Computed values

According to DFT-PBE, the (110) orthorhombic CoNiSi2 surface (Pmm2) (8.7 Å film) has a surface energy per unit area of 1.24 J m-2.

According to vdW-DF-cx, a neutral N vacancy defect in rhombohedral Al3NO3 (R-3m) (56-atom cell) has a total magnetization of the cell of 1 μ_B and a highest spin magnetic moment among all atomic sites of 0.357 μ_B.

According to DFT-PBE, tetragonal ordered Hf0.5Ti0.5V2H4 (I-4) has a volume of 7.9 Å^3/atom.

At the DFT-r2SCAN level, monoclinic cadmium metavanadate (C2/m) shows a heat of formation of -2.32 eV per atom.

According to DFT-r2SCAN, Mg-site Cu (site 3 of 3) in hexagonal LiMg7 (P-6m2) (under +0.5% of biaxial strain in the (0001) plane, 1 in 21) has an energy of substitution of 0.39 eV.

At the DFT-PBE level, the (11-20) rhombohedral CsKPtCl3Br3 surface (R3m) (11.2 Å film) shows a surface energy per unit area of 0.07 J m-2.

At the rev-vdW-DF2 level, the (110) magnesia surface (4.5 Å film) shows an ionization potential (IP) of 4.63 eV. In experiments on MgO (Fm-3m), the ionisation energy is 6.7 eV (MIES).

At the PET-OMAD-S (machine-learned potential) level, a neutral vanadium-on-Ta antisite in cubic TaV4Mo (F-43m) (24-atom cell, from the pure elements) shows an energy of formation of 0.73 eV.

At the PBE+D3(BJ) level, a sheet of MoSeTe (R3m) (3 layers) shows a mean NN distance of 2.595 angstrom, a thickness d from the bottommost to the topmost atom of 16.59 angstrom and an average layer-to-layer distance of 6.551 angstrom.

According to DFT-PBEsol, alpha-quartz germanium oxide has a computed widest DOS gap near the Fermi level E_F of 3.092 eV and a computed energy gap between occupied and unoccupied states of 3.092 eV. Measurements on it find a band gap of 6.6 eV (hexagonal, quartz type).

At the DFT-PBE level, a neutral interstitial H atom in cubic ordered Si0.125Ge0.875 (P-43m) (64-atom cell) shows a maximum host-atom displacement Δr_max of 0.482 angstrom.

At the DFT (LDA) level, the (11-20) hexagonal LiGaGe surface (P6_3mc) (4.2 Å film) shows an ionization potential (IP) of 3.67 eV.

At the SCAN level, the (001) β-tin monotelluride surface (9.4 Å film) shows a computed energy gap of 0.16 eV. Measurements on bulk SnTe (rock-salt, Fm-3m) find a band gap of 0.3 eV (0 K, direct).

At the SCC-DFTB (tight binding) level, the (111) elemental silver surface (9.6 Å film) shows a surface energy per unit area of 1.06 J m-2. In experiments on Ag (Fm-3m), the mean surface energy is 1.12 J/m² (polycrystal).

At the DFT-PBEsol level, Ge2Bi2Te5 (Cm) shows a mean separation ⟨d⟩ between bismuth and its 6 closest neighbors of 3.104 angstrom.

At the DFT-PBEsol level, the (010) monoclinic GaAlO3 surface (Cc) (8.4 Å film) shows a surface energy per unit area of 1.09 J m-2.

According to PBEsol+U, the (100) orthorhombic FeSbAs surface (Pmn2_1) (4.6 Å film) (remark: doubtful) has an electron work function of 4.69 eV.

At the DFT-PBE level, monoclinic ordered Sn0.5Si0.5O2 (C2) shows a mean separation ⟨d⟩ between tin and its 4 closest neighbors of 1.959 angstrom.

At the PET-MAD-S 1.6 (machine-learned potential) level, the (010) orthorhombic ordered Hf0.5Ti0.5Si2 surface (Amm2) (5.4 Å film) shows a surface energy per unit area of 2.19 J m-2.

At the PET-OMat-S (machine-learned potential) level, Sn-site Ga in rhombohedral ordered Sn0.125Si0.875 (R3) (1 in 4) shows an energy of substitution of -0.17 eV.

According to PBE0@PBE, a film with its surfaces parallel to the (0001) planes of aluminium oxide (about 9 Å thick, with Ga for the outermost Al) has a computed minimum direct energy gap of 6.513 eV.

At the PBE+D3(BJ) level, a neutral O interstitial in ZrCl3 (P63/mcm) (24-atom cell) (remark: doubtful: the average over energy may be far from the value at the Fermi level itself, and can even change the other way) shows an average DOS within approximately ±0.4 eV of the Fermi level of 0.108 states/eV per atom.

According to DFT-PBEsol, the (100) tetragonal GaNO4 surface (I-4) (4.5 Å film) has a surface energy per unit area of -0.60 J m-2.

At the DFT-r2SCAN level, O-site F in rutile titania (P4_2/mnm) (under -1.2% of biaxial strain in the (001) plane, 1 in 16) (remark: doubtful: it includes the strain energy of another functional's geometry) shows an energy of substitution of -0.37 eV.